Calculated properties

DFT (r2SCAN) gives orthorhombic Hf2MnCdO7 (space group Cmcm) a magnetization M of 0.27 Bohr magnetons per atom. DFT (r2SCAN) predicts that trigonal Be11GeSe12 (space group P-31m) (remark: the magnetic order is undecided) has a magnetization M of 0.03 Bohr magnetons per atom. DFT (r2SCAN) gives trigonal Nd2Te3O12 (space group P-3m1) (remark: 4f moments left out) a magnetization M of 0.00 Bohr magnetons per atom. DFT (r2SCAN) predicts that orthorhombic Cu3Te (space group Pmmn) has a magnetization M of 0.00 Bohr magnetons per atom. HSE06+D3 predicts that rhombohedral GaCdPS (space group R3m) has a magnetization M of 0.00 Bohr magnetons per atom. DFT (PBEsol) gives Pb2Sc9N6S2 (space group P-3m1) a magnetization M of 0.00 Bohr magnetons per atom. hybrid DFT (HSE06) gives orthorhombic BeCu2GeS4 (space group Pmn2_1) a magnetization M of 0.00 Bohr magnetons per atom. DFT (r2SCAN) gives monoclinic Cu3AsSe2S2 (space group C2) a magnetization M of 0.00 Bohr magnetons per atom. DFT (r2SCAN) gives rhombohedral CdTa3P2S2 (space group R-3m) a magnetization M of 0.00 Bohr magnetons per atom. DFT (r2SCAN) predicts that hexagonal Tl2Pt (space group P6_3/mmc) has a magnetization M of 0.00 Bohr magnetons per atom. DFT (r2SCAN) predicts that orthorhombic Rh5Si3 (space group Pbam) has a magnetization M of 0.00 Bohr magnetons per atom. r²SCAN+rVV10 gives In4W6N9 (space group R3m) a magnetization M of 0.00 Bohr magnetons per atom. DFT (r2SCAN) predicts that monoclinic Zr2N2Po (space group C2/c) has a magnetization M of 0.00 Bohr magnetons per atom. r²SCAN+U predicts that ScMoO2 (space group C2/c) has a magnetization M of 0.00 Bohr magnetons per atom. DFT (r2SCAN) predicts that monoclinic GaLiGe3P4 (space group P2_1/m) has a magnetization M of 0.00 Bohr magnetons per atom. DFT (r2SCAN) predicts that triclinic GdGe39AsSe32S7 (space group P1) (remark: the magnetic order is undecided) has a magnetization M of 0.09 Bohr magnetons per atom.